DFT results

Q: What does r2SCAN+rVV10 give for SiTeS [P21/c]?
A: The computed minimum direct band gap is 1.86 eV.

Task: estimate the r2SCAN+rVV10 result for NaYTe2 [R-3m].
Answer: mass per unit volume 4.87 g/cm^3, formation energy ΔE_cp relative to the most competing phases -111 meV atom⁻¹ and cohesive energy per atom 4.19 eV/atom

Task: estimate the HSEsol result for LaIn15Te8Se16 [Cm, no. 8].
Answer: computed energy band gap 2.19 eV

Task: estimate the r2SCAN result for a (100) slab of Cs3IrF7 [P4/mbm, no. 127].
Answer: surface formation energy 0.15 J/m²

Q: What does r2SCAN give for Y3Zn3Al2 [Cmcm, no. 63]?
A: The volume is 21.2 Å3/atom.

Q: What does r2SCAN+U give for a (101) slab of BaMn2V2O8 [I41/acd, no. 142]?
A: The surface formation energy is 0.72 J/m².

Task: estimate the HSE06 result for CdZn3Ge4N8 [P1, no. 1].
Answer: computed minimum direct band gap 2.99 eV

Q: What does r2SCAN give for Li2CuIn2 [R-3m, no. 166]?
A: The total magnetic moment per atom is 0.00 μ_B/atom.

Q: What does r2SCAN0 give for Sr4Ca11CrO16 [I4/mmm, no. 139]?
A: The mass per unit volume is 3.97 g/cm^3 and the formation energy ΔE_cp relative to the most competing phases is 83 meV atom⁻¹.

Task: estimate the HSE06 result for SrZr2O5 [Pnma].
Answer: computed minimum direct band gap 5.75 eV, mass per unit volume 4.88 g/cm^3 and formation energy ΔE_cp relative to the most competing phases 81 meV atom⁻¹

Q: What does r2SCAN with the RPA's correction give for a neutral vacancy on the C sublattice (V_C) in Tb2Mo2C3 [C2/m, no. 12]?
A: The V_C formation energy (RPA-corrected) is 1.81 eV.

Q: What does r2SCAN give for DyS [Fm-3m] (remark: 4f moments left out)?
A: The total magnetic moment per atom is 0.00 μ_B/atom.

Q: What does r2SCAN+rVV10 give for AgZn2AlS4 [I-42m, no. 121]?
A: The Wulff shape elongation is 1.03, the particle flatness (Wulff model) is 1, the Wulff area fraction of the main facet family is 43 %, the average surface energy γ_avg of the Wulff particle is 0.708 J/m², the 5 nm particle formation energy is -0.815 eV/atom and the ECS sphericity is 0.94.

Q: What does r2SCAN+rVV10 give for Ba19In9N9 [C2/m, no. 12]?
A: The total magnetic moment per atom is 0.00 μ_B/atom.

Q: What does HSE06 give for Mg2AsN3 [Cmc21, no. 36]?
A: The computed minimum direct band gap is 4.22 eV and the computed SOC-corrected band gap is 4.10 eV.

Task: estimate the r2SCAN+rVV10 result for CaRh2O4 [Pnma, no. 62].
Answer: shear modulus 89 GPa and Young's modulus of elasticity 234 GPa

Task: estimate the HSE06 result for Cu2CdGeTe2S2 [C2, no. 5].
Answer: computed energy band gap 1.05 eV

Task: estimate the r2SCAN+rVV10 result for CdAu2SiSe2S2 [C2, no. 5].
Answer: volume 23.0 Å3/atom

Task: estimate the r2SCAN result for La2NiP [Cmcm, no. 63].
Answer: formation enthalpy -1.01 eV/atom

Task: estimate the DD-r2SCANH with spin-orbit coupling result for SrIn2P2 [P63/mmc, no. 194].
Answer: DD-r²SCANH direct–fundamental gap difference E_g,dir − E_g 0.00 eV

Task: estimate the r2SCAN result for Cu2CdSnTe4 [I-4, no. 82].
Answer: mass per unit volume 5.97 g/cm^3, formation energy ΔE_cp relative to the most competing phases 13 meV atom⁻¹, cohesive energy per atom 2.92 eV/atom and total DOS at the Fermi energy 0.02 per eV per atom
In the lab, Cu2CdSnTe4 (tetragonal, I-42m) shows a density of 6.1318 g/cm³ (calculated from lattice parameters, X-ray diffraction).

Q: What does r2SCAN+rVV10 give for a neutral vacancy on the Se sublattice (V_Se) in FeTeSe [P213, no. 198] (in the selenium-rich limit)?
A: The formation energy is 3.18 eV.

Task: estimate the HSEsol result for Ag2CdSnSe2S2 [C2, no. 5].
Answer: computed minimum direct band gap 0.95 eV, mass per unit volume 5.48 g/cm^3 and formation energy ΔE_cp relative to the most competing phases 6 meV atom⁻¹

Q: What does r2SCAN give for Mg2TiRh3 [Cmmm]?
A: The shear modulus is 78 GPa and the Young's modulus of elasticity is 199 GPa.